Calculations on CsKZnO2 in I4mm with r2SCAN meta-GGA yield a mean electronic relative permittivity of 2.873, a long-wavelength refractive index (mean over directions) of 1.695 and a birefringence (extraordinary less ordinary index) of 0.114.
Calculations on Mg2Zn4S2Te3Se in No. 5 with r2SCAN meta-GGA yield a mean electronic relative permittivity of 6.056 and a long-wavelength refractive index (mean over directions) of 2.461.
Calculations on MgC2 in P42/mnm with DFT (PBEsol) yield a mean electronic relative permittivity of 4.286, a long-wavelength refractive index (mean over directions) of 2.070 and a birefringence (extraordinary less ordinary index) of -0.170.
Calculations on InAl3P2As2 in R3m (-1% biaxial strain in the (0001) plane) with r²SCAN+D3(BJ)-ATM yield a mean electronic relative permittivity of 8.250, a long-wavelength refractive index (mean over directions) of 2.872 and a birefringence (extraordinary less ordinary index) of 0.049.
Calculations on Cd4Zn4S7Se in No. 156 with DFT (PBEsol) (remark: doubtful) yield a mean electronic relative permittivity of 6.506, a mean lattice thermal conductivity at 300 K of 4.829 W/(m K), a lattice thermal conductivity across the c axis at 300 K of 5.497 W/(m K), a lattice thermal conductivity along the c axis at 300 K of 3.494 W/(m K), a mean lattice thermal conductivity at 300 K with a single isotope of each element of 4.982 W/(m K) and a long-wavelength refractive index (mean over directions) of 2.551.
Calculations on SrSiAs2 in No. 122 with DFT (PBEsol) (remark: doubtful) yield a mean electronic relative permittivity of 11.69 and a long-wavelength refractive index (mean over directions) of 3.420.
As measured, unstrained KTaO3 (Pm-3m) has an electronic permittivity of 4.592. As measured, unstrained KTaO3 (cubic perovskite, Pm-3m) has a refractive index of 2.24 (single crystal, paraelectric phase). Calculations on cubic perovskite KTaO3 (uniaxially strained by +1.2% along [001]) with DFT-LDA yield a mean electronic relative permittivity of 5.522, a long-wavelength refractive index (mean over directions) of 2.350 and a birefringence (extraordinary less ordinary index) of 0.010.
With DFT (PBEsol), we obtain for MoW3O12 in No. 6 (remark: doubtful) a mean electronic relative permittivity of 6.005 and a long-wavelength refractive index (mean over directions) of 2.450.
With DFT-LDA, we obtain for CaHgBr2 in R-3m a mean electronic relative permittivity of 3.617, a long-wavelength refractive index (mean over directions) of 1.902 and a birefringence (extraordinary less ordinary index) of -0.056.
With DFT (PBEsol), we obtain for Sr2Ca2Mg2As3P in No. 8 (remark: doubtful) a mean electronic relative permittivity of 9.063 and a long-wavelength refractive index (mean over directions) of 3.011.
With DFT (PBEsol), we obtain for Ge2SnN4 in No. 160 (remark: doubtful) a mean electronic relative permittivity of 7.670, a mean lattice thermal conductivity at 300 K of 22.67 W/(m K), a lattice thermal conductivity across the c axis at 300 K of 21.64 W/(m K), a lattice thermal conductivity along the c axis at 300 K of 24.74 W/(m K), a mean lattice thermal conductivity at 300 K with a single isotope of each element of 23.55 W/(m K) and a long-wavelength refractive index (mean over directions) of 2.769.
Calculations on Cs2SeCl4Br2 in No. 139 with HLE16 yield a mean electronic relative permittivity of 2.969, a long-wavelength refractive index (mean over directions) of 1.723 and a birefringence (extraordinary less ordinary index) of 0.102.
In the lab, unstrained SiC (3C, F-43m) shows an electronic permittivity of 6.52 (300 K). In the lab, unstrained SiC (cubic, F-43m) shows a refractive index of 2.65 (at 589 nm). Calculations on 3C-SiC ([110]–[001] shear strain: +0.75%) with DFT-LDA yield a mean electronic relative permittivity of 6.966 and a long-wavelength refractive index (mean over directions) of 2.639.
With DFT (PBEsol), we obtain for Al6As5Sb in No. 115 (remark: doubtful) a mean electronic relative permittivity of 10.02, a mean lattice thermal conductivity at 300 K of 33.96 W/(m K), a lattice thermal conductivity across the c axis at 300 K of 39.24 W/(m K), a lattice thermal conductivity along the c axis at 300 K of 23.41 W/(m K), a mean lattice thermal conductivity at 300 K with a single isotope of each element of 34.18 W/(m K) and a long-wavelength refractive index (mean over directions) of 3.166.
Calculations on Zn3TeS2 in No. 24 with DFT (PBEsol) (remark: doubtful) yield a mean electronic relative permittivity of 9.997 and a long-wavelength refractive index (mean over directions) of 3.162.
Calculations on InSbTeO6 in No. 149 with DFT (PBEsol) (remark: doubtful) yield a mean electronic relative permittivity of 5.702 and a long-wavelength refractive index (mean over directions) of 2.388.